Relaxed structures from a DFT study of the aqueous cleavage of the Si-O bond of Si(CH3)(OH)2-OSiH3 (a cluster model of a low-k organosilicate) by OH⁻; 6 further explicit waters

They can include metastable forms and fragments. Learned potentials proposed many of the starting structures.

The reactants' complex (1 C, 21 H, 10 O and 2 Si atoms, charge -1, singlet), relaxed in B3LYP-D4 in a continuum of water:
34
pbc="F F F"
C 1.697 1.609 -2.293
Si 1.058 0.253 -1.205
O -0.535 0.226 -1.033
O 1.84 0.437 0.26
O 1.581 -1.203 -1.83
Si 1.114 -2.765 -2
O -2.054 -0.159 -3.164
O -2.471 0.368 2.5
O 0.763 2.623 1.674
O 0.062 0.768 3.664
O 0.895 -1.409 2.081
O -1.68 2.161 0.418
O -1.431 -1.497 0.696
H 2.793 1.563 -2.394
H 1.256 1.538 -3.299
H 1.433 2.594 -1.875
H -1.119 -0.86 -0.032
H 1.612 -0.24 0.942
H -0.309 -2.859 -2.414
H 1.286 -3.506 -0.724
H 1.965 -3.394 -3.039
H -2.556 0.66 -3.278
H -1.64 0.525 3.006
H -1.475 0.006 -2.361
H 1.263 1.939 1.175
H -0.128 2.597 1.246
H 0.341 1.487 3.05
H 0.431 -0.042 3.251
H 1.345 -2.252 2.235
H 0.046 -1.624 1.616
H -2.075 1.636 1.148
H -1.264 1.464 -0.168
H -2.234 -0.373 1.899
H -1.81 -2.267 0.248

The products' complex (1 C, 21 H, 10 O and 2 Si atoms, charge -1, singlet), relaxed in B3LYP-D4 in a continuum of water:
34
pbc="F F F"
C 2.166 -2.922 -0.681
Si 1.563 -1.187 -0.48
O 1.102 -0.519 -1.925
O 0.288 -1.142 0.559
O -2.041 -0.334 -0.143
Si -3.327 -0.875 0.675
O -1.452 -0.952 -2.619
O 2.812 -0.3 0.106
O 0.768 2.267 -1.865
O 0.382 -0.12 3.066
O 0.25 2.49 2.107
O 2.41 2.36 0.38
O -1.387 2.192 -0.119
H 1.375 -3.558 -1.11
H 3.04 -2.963 -1.352
H 2.459 -3.352 0.29
H 0.189 -0.744 -2.26
H -0.638 -0.822 0.263
H -4.135 0.24 1.256
H -2.94 -1.761 1.815
H -4.253 -1.67 -0.187
H -1.677 -1.881 -2.773
H 2.681 0.678 0.247
H 1.251 -0.303 3.453
H -0.051 2.307 -1.318
H 0.923 1.303 -1.977
H 0.404 -0.549 2.173
H -1.774 -0.749 -1.686
H 0.278 1.59 2.508
H -0.402 2.416 1.372
H 1.906 2.453 -0.464
H 1.708 2.451 1.07
H -2.184 2.728 -0.246
H -1.694 1.228 -0.133

An intermediate (1 C, 21 H, 10 O and 2 Si atoms, charge -1, singlet), relaxed in B3LYP-D4 in a continuum of water:
34
pbc="F F F"
C -2.884 0.117 1.101
Si -1.214 0.141 0.228
O -1.473 1.694 -0.621
O 0.118 0.878 0.971
O -0.7 -1.472 0.981
Si -1.091 -2.351 2.288
O 2.681 -0.226 -1.713
O -1.109 -0.648 -1.285
O 0.249 2.823 -2.292
O 0.454 0.227 -3.343
O 2.14 2.149 -0.349
O 2.186 -0.475 2.404
O 1.883 -2.079 0.182
H -3.399 -0.844 0.943
H -3.558 0.923 0.774
H -2.743 0.231 2.19
H -2.308 1.697 -1.108
H 0.654 0.299 1.549
H -2.406 -3.037 2.142
H -0.059 -3.403 2.497
H -1.157 -1.532 3.531
H 2.61 0.618 -1.206
H -0.952 -1.596 -1.17
H -0.154 -0.109 -2.638
H -0.119 3.663 -2.604
H -0.429 2.438 -1.656
H 0.43 1.197 -3.204
H 1.955 -0.141 -2.376
H 1.41 1.729 0.173
H 1.65 2.576 -1.084
H 2.048 -1.005 3.203
H 2.223 -1.131 1.665
H 2.138 -1.439 -0.527
H 0.926 -1.912 0.353
